DFT results

ordered In₀.₈Ga₀.₂Sb₀.₂As₀.₈ (space group Imm2, #44) / PBEsol / mean bond length at the As site for 4-fold coordination: 2.619 Å
In4GaAlAs6 (space group Cm) / PBE / mean bond length at the As site for 4-fold coordination: 2.616 Å
ordered In₀.₁₂₅Ga₀.₅Al₀.₃₇₅Sb₀.₅As₀.₅ (space group Pm, #6) / PBEsol / mean bond length at the As site for 4-fold coordination: 2.517 Å / mean bond length at the Sb site for 4-fold coordination: 2.642 Å
ordered AlAs₀.₂₅P₀.₂₅Sb₀.₅ (space group Cm, #8) / PBE / mean bond length at the As site for 4-fold coordination: 2.502 Å / mean bond length at the P site for 4-fold coordination: 2.435 Å
GaIn₅As₆ (space group Cm, #8) / r2SCAN / mean bond length at the As site for 4-fold coordination: 2.615 Å
ordered In₀.₈Al₀.₂P₀.₆Sb₀.₃As₀.₁ (space group Pm, #6) / LDA / mean bond length at the As site for 4-fold coordination: 2.550 Å / mean bond length at the Sb site for 4-fold coordination: 2.714 Å